clean Mo(110) surface, reaction MoCl5 → MoCl4* + Cl* at a full inhibitor layer of methanethiol (bound by MeSH → CH3S* + ½ H2; 7.8 per nm²), slab cell with a surface area of 1.54 nm² | r²SCAN+rVV10 (remark: not checked against measurements; an unconfirmed saddle) | E$_{TS}$ relative to the separated reactants -1.33 eV
amorphous Si$_{3}$N$_{4}$ with 4.3 NH$_{2}$ and 4.3 NH per 100 Å² of surface, reaction [C2F3O2]* + Hf(NMe2)4 → NMe2* + [C2F3O2]Hf(NMe2)3 (Hf(NMe2)4 = tetrakis(dimethylamido)hafnium) at a full inhibitor layer of CF3COOH (bound by CF3COOH + NH2* → C2O2F3* + NH3; 3.4 per nm²), less one molecule per cell,, slab cell with a surface area of 1.16 nm² | ωB97M-V//r²SCAN+rVV10 (remark: not checked against measurements; an unconfirmed saddle; its edge-sharing tetrahedra may be unusually reactive; one patch of a glass that a learned potential made; the slab has a lower form) | E$_{TS}$ relative to the separated reactants 1.20 eV | ΔE‡ (from the adsorbed state) 2.05 eV
amorphous HfO2 with 6.7 OH per nm², reaction O-H* + HfCpCl3 → O-Hf(C5H5)Cl2* + HCl (HfCpCl3 = trichloro(cyclopentadienyl)hafnium) at a full inhibitor layer of (dimethylamino)trimethylsilane (bound by SiMe3(NMe2) + H* → SiC3H9* + C2H7N; 2.5 per nm²), less one molecule per cell,, 1.19 nm² cell | r²SCAN+rVV10 (remark: not checked against measurements; one patch of a glass that a learned potential made) | E$_{TS}$ relative to the separated reactants -0.05 eV | ΔE‡ (from the adsorbed state) 1.23 eV | TS energy on the inhibited surface relative to that on the uninhibited surface, each at its best site 1.16 eV | reaction energy to the adsorbed products, relative to the separated reactants -0.27 eV | overall reaction energy, separated reactants to separated products -0.05 eV
wurtzite CoO(0001) with 5.7 bridging OH per nm² (a model of native cobalt oxide), reaction [C4H9S]* + MoCl5 → Cl* + [C4H9S]MoCl4 at a full inhibitor layer of butanethiol (bound by BuSH + OH* → C4H9S* + H2O; 5.7 per nm²), slab cell with a surface area of 1.40 nm² | rev-vdW-DF2//r²SCAN+rVV10 (remark: not checked against measurements; a higher saddle may lie on the way; from a constrained structure, not a true saddle; its electronic state is in doubt; this method nearly closes the oxide's gap) | E$_{TS}$ relative to the separated reactants 1.54 eV | ΔE‡ (from the adsorbed state) 2.26 eV
amorphous SiO2 with 4.1 OH per nm², reaction O-H* + HfCpCl3 → O-HfCl3* + CpH (HfCpCl3 = trichloro(cyclopentadienyl)hafnium) at a full inhibitor layer of (dimethylamino)trimethylsilane (bound by SiMe3(NMe2) + H* → SiC3H9* + C2H7N; 2.8 per nm²), less one molecule per cell,, 1.45 nm² cell | rev-vdW-DF2//r²SCAN+rVV10 (remark: not checked against measurements; one patch of a glass that a learned potential made; the slab has a lower form) | E$_{TS}$ relative to the separated reactants 0.80 eV | ΔE‡ (from the adsorbed state) 1.48 eV | TS energy on the inhibited surface relative to that on the uninhibited surface, each at its best site 0.63 eV | reaction energy to the adsorbed products, relative to the separated reactants -0.35 eV | overall reaction energy, separated reactants to separated products 0.05 eV
amorphous Al$_{2}$O$_{3}$ with 7.2×10¹⁴ OH/cm², reaction Mo(cht)(CO)3 → Mo(cht)(CO)2* + CO (Mo(cht)(CO)3 = tricarbonyl(cycloheptatriene)molybdenum) at a full inhibitor layer of bis(dimethylamino)dimethylsilane (bound by SiMe2(NMe2)2 + H* → SiC4H12N* + C2H7N; 1.8 per nm²), less one molecule per cell,, slab cell with a surface area of 1.11 nm² | r²SCAN+rVV10 (remark: not checked against measurements; one patch of a glass that a learned potential made; the slab has a lower form) | E$_{TS}$ relative to the separated reactants 0.35 eV | ΔE‡ (from the adsorbed state) 1.50 eV | TS energy on the inhibited surface relative to that on the uninhibited surface, each at its best site 0.16 eV | reaction energy to the adsorbed products, relative to the separated reactants -0.03 eV | overall reaction energy, separated reactants to separated products -0.21 eV
clean Ru(0001) surface, reaction RuO4 → RuO3* + O* at a full inhibitor layer of pivalic acid (bound by tBuCOOH → C5H9O2* + ½ H2; 3.8 per nm²), less one molecule per cell,, slab cell with a surface area of 1.57 nm² | optB88-vdW//r²SCAN+rVV10 (remark: not checked against measurements; an unconfirmed saddle; other bonds change too) | E$_{TS}$ relative to the separated reactants -4.57 eV | TS energy on the inhibited surface relative to that on the uninhibited surface, each at its best site -0.01 eV
clean TiN(100), reaction [C5H7O2]* + Ru(C6H6)(chd) → [C5H7O2]Ru(C6H6)* + chd (Ru(C6H6)(chd) = (benzene)(1,3-cyclohexadiene)ruthenium) at a full inhibitor layer of acetylacetone (enol) (bound by Hacac → C5H7O2* + ½ H2; 3.4 per nm²), slab cell with a surface area of 1.78 nm² | rev-vdW-DF2//r²SCAN+rVV10 (remark: not checked against measurements; from a constrained structure, not a true saddle) | E$_{TS}$ relative to the separated reactants 4.99 eV